With r2SCAN, we obtain for InGa₄PSb₄ in R3m a formation energy of -0.21 eV per atom.
Calculations on Ga₅NP₄ in I4̄ with r2SCAN+D4 (remark: doubtful: it includes the strain energy of another functional's geometry) yield a formation energy of -0.48 eV per atom.
Calculations on TiCrCo10 in P1 with r2SCAN (remark: doubtful: it includes the strain energy of another functional's geometry) yield a formation energy of 0.11 eV per atom.
With r2SCAN+rVV10, we obtain for PdNi4S8 in F-43m a formation energy of -0.45 eV per atom.
With PBEsol, we obtain for Mg6Ir4ZnCdSi4 in Cm a formation energy of -0.55 eV per atom.
Calculations on ordered Sc₀.₇₅Al₀.₂₅N in Pmmn with PBEsol yield a formation energy of -1.82 eV per atom.
With r2SCAN, we obtain for Au2Ag3Cu2 in Cmmm a formation energy of -0.02 eV per atom.
With PET-OMAD-S (machine-learned potential), we obtain for HfAuIn in Cmcm a formation energy of -0.35 eV per atom.